1. Cu3Au-type Pt<sub>3</sub>Ti, Sc incorporated on the Pt sublattice, 1 in 24: r²SCAN substitution energy -0.03 eV
2. ScInS2 (space group R-3m), Pb substituting for In, 1 in 7: r²SCAN substitution energy 0.60 eV
3. AlGaBa (space group No. 129), Hg incorporated on the Ga sublattice, 1 in 8: HSE06 (remark: doubtful: it includes the strain energy of another functional's geometry) substitution energy 0.34 eV
4. Co2Pd9Au (space group P4/mmm), Ni substituting for Co, 1 in 8: PET-OMat-S (machine-learned potential) substitution energy -0.06 eV
5. In2GaP2As (space group I-4m2), Mg substituting for Ga, 1 in 5: GGA-PBEsol substitution energy 0.23 eV
6. In<sub>4</sub>NAs<sub>3</sub> (space group No. 38), P incorporated on the As sublattice (site 1 of 2), 1 in 12: r²SCAN+rVV10 (remark: doubtful: it includes the strain energy of another functional's geometry) substitution energy -0.04 eV
7. Zn3SbI3 (space group Pm), As substituting for Sb, 1 in 4: r²SCAN substitution energy -0.50 eV
8. HfAu2In (space group Fm-3m), Mg substituting for In, 1 in 8: r²SCAN (remark: doubtful) substitution energy -1.05 eV
9. Hg<sub>3</sub>MgSe<sub>2</sub>Te<sub>2</sub> (space group No. 25), Ga incorporated on the Hg sublattice (next to 2 Se and 2 Te), 1 in 12: HSE06 (remark: doubtful: it includes the strain energy of another functional's geometry) substitution energy 0.08 eV
10. SiGe (space group No. 91), P incorporated on the Si sublattice, 1 in 32: r²SCAN (remark: doubtful) substitution energy 0.42 eV
11. AlIn<sub>5</sub>PSb<sub>5</sub> (space group No. 1), Ga incorporated on the In sublattice (site 2 of 5), 1 in 20: HSE06 substitution energy 0.16 eV
12. Cr<sub>3</sub>InMg<sub>2</sub>S<sub>8</sub> (space group No. 166), Cl incorporated on the S sublattice (next to 3 Cr and 1 Mg), 1 in 16: HSE06 (remark: not the ground state; doubtful: it includes the strain energy of another functional's geometry) substitution energy 0.33 eV
13. HfCr<sub>2</sub>CaO<sub>6</sub> (space group No. 146), Ni incorporated on the Cr sublattice (site 1 of 2), 1 in 8: r²SCAN substitution energy 3.71 eV
14. Ga<sub>3</sub>In<sub>3</sub>N<sub>4</sub>As<sub>2</sub> (space group No. 156), Co incorporated on the Ga sublattice (site 2 of 3), 1 in 9: HSE06 substitution energy 0.02 eV
15. Cu2HgSnTe4 (space group I-42m), B substituting for Cu, 1 in 8: r²SCAN+SOC (remark: doubtful: it includes the strain energy of another functional's geometry) substitution energy 3.06 eV
16. TiSi3O8 (space group P3), N substituting for O (site 3 of 4), 1 in 24: HSE06 (remark: doubtful: it includes the strain energy of another functional's geometry) substitution energy 5.54 eV
17. Cu<sub>2</sub>MgSiS<sub>2</sub>Se<sub>2</sub> (space group No. 42), Sb incorporated on the Si sublattice, 1 in 4: optPBE-vdW (remark: doubtful: it includes the strain energy of another functional's geometry) substitution energy 1.80 eV
18. Pb<sub>2</sub>HgSr<sub>4</sub> (space group No. 166), Lu incorporated on the Sr sublattice (7-fold site), 1 in 16: r²SCAN substitution energy 1.14 eV
19. kesterite-type copper zinc tin sulphide, Cd incorporated on the Sn sublattice, 1 in 4: r²SCAN+D3(BJ)-ATM substitution energy 0.39 eV
20. Zr2PtSi2 (space group P4/mbm), Ir substituting for Pt, 1 in 6: r²SCAN substitution energy -0.13 eV
21. NiMg<sub>2</sub>Br<sub>6</sub> (space group No. 12), Cl incorporated on the Br sublattice (next to 2 Mg and 1 Ni), 1 in 18: HSE06 (remark: doubtful: it includes the strain energy of another functional's geometry) substitution energy -0.40 eV
22. ZnAg<sub>2</sub>Ca<sub>3</sub> (space group No. 123), Sc incorporated on the Ca sublattice (next to 4 Ag and 4 Zn), 1 in 12: r²SCAN substitution energy -0.13 eV
23. Rb2TeCl2Br4 (space group I4/m), S substituting for Te, 1 in 4: GGA-PBEsol substitution energy 1.97 eV
24. W (space group Im-3m), Gd substituting for W, 1 in 32: r²SCAN (remark: doubtful) substitution energy 2.55 eV